compound	symmetry	system	method	remark	result
clean (100) surface of TiN	-	Cl atom (in Cl4Ta; bonded to Ta, and to Ti of the surface; one of 4 alike) of the adsorbed product of the step TaCl5 → TaCl4* + Cl*, areal coverage of 0.86 per square nanometer	r2SCAN ΔSCF on r2SCAN+rVV10 geometries	not checked against measurements; the product may have lower forms	ΔE$_{B}$(Cl 2p3/2) + Φ(adsorbate-free surface), relative to the average over 5 Cl bonded to Ta in gaseous TaCl$_{5}$ -3.76 eV; initial-state part of the Cl 2p3/2 shift (relative to Cl bonded to Ta in gaseous TaCl5, a mean over 5 such atoms, after adding the adsorbate-free surface's work function) -1.61 eV; final-state (screening) part of the Cl 2p3/2 shift (relative to Cl bonded to Ta in gaseous TaCl5, a mean over 5 such atoms, after adding the adsorbate-free surface's work function) -2.15 eV
O on N's site with added H near the interface of pseudomorphic Al0.25Ga0.75N on GaN(0001)	-	4.2 Å into the GaN from its (0001) gallium-face interface with Al$_{0.25}$Ga$_{0.75}$N (interface 1)	HSE06	one site in one model; a metastable level; the passivant doesn't stay bonded at the defect; this method missed its lab check	+1/0 trap level above the GaN valence band edge 1.35 eV
PF$_{3}$ on the Al-terminated (100) surface of NiAl	-	-	detailed balance with unit sticking on r2SCAN+rVV10//rev-vdW-DF2	the same calculation in rev-vdW-DF2 missed its lab check on binding energies	common logarithm of the desorption rate coefficient k$_{des}$ in s⁻¹ at 200 °C -10.5; common logarithm of the desorption rate coefficient k$_{des}$ in s⁻¹ at 300 °C -5.9; common logarithm of the desorption rate coefficient k$_{des}$ in s⁻¹ at 400 °C -2.7
AlTi$_{2}$N	P6$_{3}$/mmc	diffusion of interstitial carbon, C replacing N at rest, the N atom expelled, D along [001] (slowest direction)	PBEsol + harmonic transition-state theory on rescaled r2SCAN geometries and vibrations	not checked against measurements; the lowest interstitial has a host atom off its site, which may take a high barrier to reach; in the undisturbed crystal it would dissolve less, bind to vacancies more strongly and perhaps move faster; reaching this path from the most stable site may cost more	log₁₀[D(100 °C)/(m² s⁻¹)] -65.3; log₁₀[D(400 °C)/(m² s⁻¹)] -38.7; log₁₀[D(800 °C)/(m² s⁻¹)] -26.4; activation energy for diffusion from the Arrhenius slope at 400 °C 4.42 eV; log10 D$_{0}$ (D$_{0}$ in m²/s, T = 400 °C) -5.6
hafnium nitride (HfN)	Fm$\bar{3}$m	P trapped at a vacancy of Hf, P at a site neighboring 1 N	r2SCAN	-	lowest of the three local vibrational mode energies of P (host atoms fixed) 36 meV; intermediate ħω of the three localized P modes in a rigid host lattice 36 meV; highest vibrational mode energy ħω of P (host atoms fixed) 57 meV
baddeleyite-type hafnium oxide	-	Mg$_{i}$, charge state +2, free-carrier scattering neglected, directionally averaged	PBEsol (partly with r2SCAN force constants) + T-matrix and Boltzmann transport	the same calculation in r2SCAN missed its lab check on dopants that give free carriers; the defect's scattering is probably a little low; the host's anharmonic force constants fit less well than usual	n$_{defect}$ for a 10% reduction in κ$_{L}$ at 300 K 4.3e+19 cm^-3; n$_{defect}$ for a 50% reduction in κ$_{L}$ at 300 K 7.2e+20 cm^-3
amorphous gallium zinc oxide with an atomic Ga:Zn ratio of 1:5	-	O atom (bonded to 4 Zn at 1.85 to 2.07 Å), quenched structure 6, no defects	r2SCAN with semicore states	such values missed their lab check; a learned potential made the glass	NQCC C_Q for ¹⁷O 2.39 MHz
gaseous MoO(CH3O)4	-	-	ωB97X-D3(BJ)	-	dipole moment μ 3.22 D
NO adsorbed on bare Cu(100)	-	coverage 0.99 per nm², intact	RPBE	-	shortest adsorbate–surface N–Cu distance 2.15 Å
aqueous oxidation of the Si-Si bond of Si(OH)3-SiH2CH3 (a cluster model of carbon-doped silicon) by HO2⁻	-	3 additional explicit water molecules, 1 M etchant, stepwise oxidation	ωB97M-V/C-PCM//B3LYP-D4	this method missed its lab check	Gibbs energy change ΔG for forming the prereaction complex from the separated reactants at 25 °C -16.4 kJ mol⁻¹; Gibbs free energy change at 25 °C from the separated reactants to transition state 1 (Si-O bond-forming step) 21.0 kJ mol⁻¹; free energy ΔG of the reaction intermediate referenced to infinitely separated reactants (adduct, 25 °C) -2.9 kJ mol⁻¹; ΔG(TS2) vs. separated reactants (Si–O formation, Si–Si and O–O scission, H transfer, 25 °C) 20.9 kJ mol⁻¹; relative free energy of the product complex (PC) at 25 °C, with the sum of the isolated reactants set to zero -575.7 kJ mol⁻¹
hafnon (hafnium silicate)	-	Co$_{Hf}$, charge +1, spin 3, about C1 symmetry, nucleus: O with 1 Si at 1.62 Å, 1 Co at 2.03 Å and 1 Hf at 2.11 Å, 2.03 Å from the atom with the most spin	DD-PBE0 on HSE06 geometries	a lower, rearranged state exists; the ground state is unsure	¹⁷O A$_{iso}$ -9.51 MHz; anisotropic ¹⁷O hyperfine coupling constant b (A∥ = a + 2b) -4.56 MHz; ¹⁷O quadrupole coupling constant 4.01 MHz; spin density integrated over the atom's Voronoi cell 0.142 electrons
cubic gallium arsenide	-	Si$_{As}$–Ga$_{As}$ center, most stable geometry for each charge state	HSE06	the spin is unsure	relaxation volume in charge state 0 7.7 Å^3; biaxial strain coefficient of the defect formation energy ((001) plane, tensile positive), lowest value over all orientations, charge state 0 -75 meV/%; upper bound over defect orientations of the formation energy change per unit tensile biaxial strain in the (001) plane, defect charge 0 1 meV/%; dE_f/dε for uniaxial stress ∥ [110] (ε > 0 in tension, q = 0, min. over orientations) -71 meV/%; strain sensitivity of the defect formation energy under [110] uniaxial tensile stress, signed maximum over orientations (q = 0) 23 meV/%
the reaction CCHCHC* → 2 CHC* on Ir(100)	-	-	optB88-vdW//rev-vdW-DF2	the same calculation in rev-vdW-DF2 missed its lab check	activation energy (E$_{a}$) relative to the adsorbed reactant state 1.29 eV
one H atom on free-standing monolayer h-BN with a single B vacancy whose 3 rim atoms are replaced by O	-	at the transition state for permeation	r2SCAN+rVV10	-	net spin moment 1 μ_B
amorphous SiOCN with 11% H (modelled as Si40O40N18C10H14)	-	reaction Si-N + H2S → Si-SH + H-N of one molecule with one Si-N bond, at one 1.74 Å bond picked as typical, with the attacked Si bonded to 3 O and 1 N, and the leaving N to 1 H and 2 Si at angles of 107° and 139° to the bond, with the molecule beside it, before it reacts	r2SCAN+rVV10	the glass is a bond-switching model	net Bader charge of the silicon atom under attack 3.22 e; Bader charge of the leaving nitrogen -1.96 e; q$_{Bader}$(S of the molecule) 0.04 e; Bader charge on the transferred H atom 0.00 e
amorphous gallium zinc oxide with an atomic Ga:Zn ratio of 5:1	-	O atom (bonded to 2 Ga and 1 Zn; 2.44 Å from the defect) at an O vacancy (charge +2; the missing O was bonded to 3 Ga; nearest metals Ga at 1.7 Å, Ga at 2.4 Å, Ga at 2.7 Å, Ga at 2.9 Å and Ga at 3.2 Å)	HSE06 on r2SCAN geometries	such values missed their lab check; a learned potential made the glass	NQCC C_Q for ¹⁷O 6.50 MHz